Computed values

Task: estimate the r²SCAN result for Li13Al5 [P-3m1].
Answer: crystallographic density Dx 1.231 g/cm^3, average nearest-neighbor distance 2.711 Å, lattice constant a 4.588 Å, cell length c 16.66 Å and Al-site bond distance averaged over the first neighbor shell 2.948 Å

Task: estimate the PBE result for Mg6ZnSn [P4/mmm].
Answer: crystallographic density Dx 3.174 g/cm^3, average nearest-neighbor distance 3.076 Å, lattice constant a 4.422 Å, cell length c 8.828 Å and average distance from the Zn site to its 12 nearest neighbors 3.081 Å

Task: estimate the PBEsol result for SrSc2NbO6 [R32].
Answer: crystallographic density Dx 4.838 g/cm^3, average nearest-neighbor distance 2.003 Å, lattice constant a 5.641 Å, cell length c 13.69 Å and average distance from the Nb site to its 3 nearest neighbors 1.931 Å

Q: What does PBE give for CoCO3 [R-3c] (spins alternating (10-10) planes)?
A: The crystallographic density Dx is 4.146 g/cm^3 and the average nearest-neighbor distance is 1.463 Å.
As measured, CoCO3 (R-3c) has a density of 4.13 g/cm³ (given as relative density).